DFT results

transition-state theory on HSE06-D3(BJ)//r²SCAN+rVV10 predicts that the reaction Sb(CH3)3(g) → Sb(CH3)2* + CH3* (dissociative adsorption; Sb(CH3)2 goes to the P atom and CH3 to the In atom) at two bonded surface atoms (bare In and bare P) on pristine (110) facet of InP (simulation cell of area 1.47 nm²) (remark: r2SCAN+rVV10 missed its lab check on barriers; a higher saddle may lie on the way) has a log10 of the number of barrier crossings per second per free site from the gas at 1 Torr and 400 °C of -4.5, a log10 of the number of barrier crossings per second per free site from the gas at 1 Torr and 550 °C of -3.5, a log10 of the number of barrier crossings per second per free site from the gas at 1 Torr and 700 °C of -2.8, a log10 of the rate constant (s⁻¹) for reaction from the adsorbed state at 400 °C of -2.6, a log10 of the rate constant (s⁻¹) for reaction from the adsorbed state at 550 °C of 0.1 and a log10 of the rate constant (s⁻¹) for reaction from the adsorbed state at 700 °C of 1.9. detailed balance with unit sticking on optB88-vdW//rev-vdW-DF2 predicts that Hdmap adsorbed on Al-terminated NiAl(100) (Hdmap: 1-dimethylamino-2-propanol) (remark: the same calculation in rev-vdW-DF2 missed its lab check on binding energies) has a log₁₀ of the desorption rate coefficient in s⁻¹ at 200 °C of 1.3, a log₁₀ of the desorption rate coefficient in s⁻¹ at 300 °C of 4.3 and a log₁₀ of the desorption rate coefficient in s⁻¹ at 400 °C of 6.4. HSE06 hybrid DFT gives an Al atom occupying a Si lattice site in zircon (ZrSiO$_4$) (charge +1, spin 1, about C2 symmetry, nucleus: O with 1 Si at 1.63 Å and 2 Zr at 2.15 to 2.28 Å, 2.78 Å from the atom with the most spin, mean of 2 alike) (remark: a lower, rearranged state exists) an isotropic hyperfine parameter a for ¹⁷O of -1.79 MHz, a ¹⁷O anisotropic hfi parameter (A∥ − a)/2 of -2.31 MHz, a C$_Q$(¹⁷O) of -2.54 MHz, an asymmetry parameter of the electric-field-gradient (EFG) tensor of 0.75, a spin-up minus spin-down electron count in the atom's Voronoi cell of 0.024 electrons and a s-projected spin magnetization within the atom's PAW sphere of 0.001 electrons. HSE06 + one-dimensional multiphonon theory predicts that a N vacancy in cubic BN (N↑ − N↓ equivalent to 1 μB at q = +2 and 0 μB at q = +1) (remark: other routes probably dominate; such values missed their lab check badly, and real capture can be far faster) has a direct non-radiative multiphonon capture cross-section for holes at 300 K, defect initially in charge state +1 of 1.2e-22 cm², a direct non-radiative multiphonon capture cross-section for holes at 150 K, defect initially in charge state +1 of 1.4e-23 cm², a direct non-radiative multiphonon capture cross-section for holes at 450 K, defect initially in charge state +1 of 3.2e-22 cm², a C$_p$ (300 K, direct multiphonon capture, defect charge q = +1 before capture) of 1.4e-15 cm³/s and an apparent activation energy E$_σ$ for hole capture at charge +1, from the cross-section near 300 K of 0.07 eV. r²SCAN+rVV10 predicts that the band of the antisymmetric Mo-C stretch of C bonded to three Mo and O (mixed with the skeletal bend at C bonded to three Mo and O; one mode per cell) at the reacting site after the step Ru(dmbd)(CO)3 → Ru(dmbd)(CO)2* + CO* (dmbd = 2,3-dimethylbutadiene) on bare molybdenum (110) substrate (simulation cell of 1.1 nm²) (remark: the product may have lower forms) has a ⟨d⟩ of the stretching bonds of 2.326 Å, a k$_∥$ (Cartesian, interatomic, along the bond) of 4.6 eV/Å² and a proportion of the band due to the named motion of 58 %. r²SCAN+rVV10 gives a surface O atom (bonded to H and Si, and to Al of the adsorbate; 0.5 Å below the adsorbate-free surface's top heavy atom) beside the adsorbed product of the step O-H* + O-AlBr2* → (O)2AlBr* + HBr (earlier: AlBr3 monomer binds at O-H and loses Br as HBr) on a-SiO$_2$ (4.1 OH/nm²) (adsorbed at an areal density of 0.69/nm²) (remark: one small patch, and a learned potential made the glass; the surface is metastable, as it has a lower form; the product may have lower forms) a d(O–H) of 0.97 Å, a d(O–Si) of 1.72 Å and a distance from surface O to the bonded Al atom of the adsorbate of 1.98 Å. r²SCAN on r²SCAN+rVV10 geometries predicts that a C atom (in a molecule with no bond to the surface; bonded to 3 H and C; one of 4 alike) of intact adsorbed Hf(NEtMe)4 on hydroxylated α-Al$_2$O$_3$(0001) surface with 15.3 bridging OH groups per nm² (adsorbed at an areal density of 0.73/nm²) has an atoms-in-molecules (AIM) charge on C in the ground state of 0.03 e, a Bader charge on core-ionised C, counting the hole's positive charge of -1.09 e, a Bader electrons gained by the adsorbate upon core-hole creation (overestimates the charge transfer) of 0.06 and a highest minus lowest initial-state C 1s core-level shift (CLS) among like atoms of 0.07 eV. r²SCAN+rVV10 gives a surface O atom (bonded to Hf, and to Ti of the adsorbate; 0.1 Å below the adsorbate-free surface's top heavy atom) beside the adsorbed product of the step O-H* + Ti(OiPr)4 → O-Ti(OiPr)3* + iPrOH on a-HfO$_2$ (6.7 OH/nm²) (adsorbed at an areal density of 0.84/nm²) (remark: one small patch, and a learned potential made the glass; the product may have lower forms) a d(O–Hf) of 2.04 Å and a distance from surface O to the bonded Ti atom of the adsorbate of 1.75 Å. ωB97X-D3(BJ) gives the gas-phase insertion RhH(CO)4 + GeH2 → Rh(GeH3)(CO)4 a 298 K reaction entropy at 1 bar of -161.0 J/(mol K) and a vibrational zero-point term in Δ$_r$H of 13.8 kJ mol⁻¹. r²SCAN+rVV10 gives a C atom (in CH3; bonded to 3 H, and to Si of the surface) of reacted Hf(MeCp)2Me(OMe) (split into C13H17ClHfO (with Cl from the slab, with no bond to the surface) and CH3 (on Si)) on chlorine-passivated Si(100)-2×1 surface with a single Cl on every dimer atom (adsorbed at an areal density of 0.42/nm²) (remark: other products may be lower) a d(C–H) of 1.09 Å, a length of the C-Si bond to the substrate of 1.87 Å and a z coordinate relative to the highest non-hydrogen atom of the slab without adsorbate of -0.1 Å. r2SCAN meta-GGA predicts that the Ga–B complex (Ga$_\text{i}$–B$_\text{Ga}$) in wurtzite GaN (lowest-energy configuration for each charge state) (remark: not checked against measurements) has a relaxation volume in charge state 0 of 15.8 Å3, a slope of the defect formation energy versus biaxial strain in the (001) plane (tensile positive) for charge state 0 of -285 meV/%, a lowest slope of formation energy vs. tensile strain among defect orientations, uniaxial stress along [100], charge 0 of -115 meV/% and a dE_f/dε for uniaxial stress ∥ [100] (ε > 0 in tension, q = 0, max. over orientations) of -59 meV/%. TASK on r²SCAN geometries gives F-doped Zn$_2$SnO$_4$ (P$_{4122}$), 3.12% F_O, 1.5×10²¹ cm⁻³ (periodic array of neutral dopants, site beside 3 Zn and 1 Sn, at the undoped r2SCAN lattice, site symmetry 1, no SOC) (remark: the same calculation in HSE06 missed its lab check; another form is close in energy, and other methods may prefer it) an increase in the optical gap ΔE$_g$,opt (undoped host, rigid bands, equal electron density) of 1.284 eV, an electron optical mass (pristine host, rigid-band model, same carrier concentration) of 0.487 m_0 and an unscreened plasma frequency ħω_p (rigid-band model of the undoped host, same electron density) of 2.09 eV. DFT (PBEsol) predicts that a 6-atom In cluster on monolayer 1T-SnS2 (unreacted with the surface) (remark: the same calculation in r2SCAN+rVV10 missed its lab check; a larger cell may hold a lower, longer shape; rests on an intact structure that is metastable against reacting with the surface) has a flat-lying to heaped or upright conversion energy of 0.47 eV. r²SCAN+rVV10 gives a shorted MIM capacitor with a wurtzite AlN(0001) dielectric and Nb(111) electrodes (8-cation-layer monodomain film, abrupt interfaces, body-centered cubic niobium strained to match) (remark: not checked against measurements; an electrode reconstructed) a film-center-to-bulk ratio of out-of-plane polarization of 100 %. r²SCAN+rVV10 gives the reaction Si2Cl6(g) → SiCl3* + SiCl3* (dissociative adsorption) at the two atoms of one dimer (bare Ge and bare Ge) on otherwise H-passivated Ge(001)-2×1 surface (surface supercell of 2.56 nm²) (remark: not checked against measurements) an E$_{ads}$ of the unreacted molecule (negative = bound) of -0.55 eV. r²SCAN+rVV10 predicts that a loss peak (mostly the antisymmetric N-H stretch of weakly hydrogen-bonded NH2 bonded to Si) in the infrared difference spectrum (after less before, reacting groups only, field normal to the surface, 20 cm-1 line width) of the step Ru(dmbd)(CO)3 → Ru(dmbd)(CO)2* + CO (dmbd = 2,3-dimethylbutadiene) on β-Si$_3$N$_4$(0001) functionalized with NH$_2$ at 6.0/nm² and NH at 6.0/nm² (simulation cell of 1.5 nm²) (remark: not checked against measurements; the product may have lower forms) has a decrease in IR intensity per cell (single-line equivalent, matched by peak height) of 18 km/mol.